With RPBE//r2SCAN+rVV10, we obtain for the reaction ZrH* + F* + H2(g) → ZrH2* + HF(g) at a top Zr atom (originally bonded to 6 F) on (100)-oriented β-ZrF₄ surface (A = 1.54 nm² per surface cell) (remark: not checked against measurements) a reaction energy of the ligand's uptake of 1.92 eV.
With ωB97M-V//r2SCAN+rVV10, we obtain for the reaction Al(NMe2)2* + F* + Ga(NMe2)3(g) → Al(NMe2)3* + GaF(NMe2)2(g) at a top Al atom (originally bonded to 5 F) on non-crystalline AlF₃ (A = 1.39 nm² per surface cell) (remark: not checked against measurements; one site of one small amorphous model) a reaction energy of the ligand's uptake of 0.78 eV.
Calculations on the reaction HfI3* + F* + SiI4(g) → HfI4* + SiFI3(g) at a top Hf atom (originally bonded to 6 F) on non-crystalline HfF₄ (A = 1.39 nm² per surface cell) with RPBE//r2SCAN+rVV10 (remark: not checked against measurements; a state may be metastable; one site of one small amorphous model) yield a reaction energy of the ligand's uptake of 0.50 eV.
With rev-vdW-DF2//r2SCAN+rVV10, we obtain for the reaction Mg(NMe2)* + F* + HNMe2(g) → Mg(NMe2)2* + HF(g) at a top Mg atom (originally bonded to 5 F) on MgF2(110) (1.58 nm² cell) (remark: not checked against measurements; a state may be metastable) a reaction energy of the ligand's uptake of 2.66 eV.
Calculations on the reaction In* + F* + Al(CH3)3(g) → In(CH3)* + AlF(CH3)2(g) at a top In atom (originally bonded to 3 O and 3 F) on fluorinated bixbyite In2O3(111), with 3.4 F per nm² (1.78 nm² cell) with r2SCAN+rVV10 (remark: not checked against measurements; a state may be metastable) yield a reaction energy of the ligand's uptake of -0.08 eV.
With r2SCAN+rVV10, we obtain for the reaction Zn(acac)* + Hacac(g) → Zn(acac)2* + H* (on O) at a top Zn atom (originally bonded to 3 O) on pristine wurtzite ZnO(101̄0) (A = 1.34 nm² per surface cell) (remark: not checked against measurements; a state may be metastable; crowded by its periodic images) a reaction energy of the ligand's uptake of -1.70 eV.
Calculations on the reaction HfBr2* + F* + SiBr4(g) → HfBr3* + SiFBr3(g) at a top Hf atom (originally bonded to 5 F and 1 O) on amorphous HfO₂ film surface carrying 6.7 fluorine atoms per nm² (A = 1.19 nm² per surface cell) with HSE06-D3(BJ)//r2SCAN+rVV10 (remark: not checked against measurements; a state may be metastable; one patch of a glass that a learned potential made; the surface is metastable, as it has a lower form) yield a reaction energy of the ligand's uptake of -0.35 eV.
Calculations on the reaction AlCl3* + PMe3(g) → AlCl3(PMe3)* at a top Al atom (originally bonded to 3 O) on bare amorphous Al2O3 (1.11 nm² cell) with HSE06-D3(BJ)//r2SCAN+rVV10 (remark: not checked against measurements; a state may be metastable; one patch of a glass that a learned potential made) yield a reaction energy of the ligand's uptake of -1.13 eV.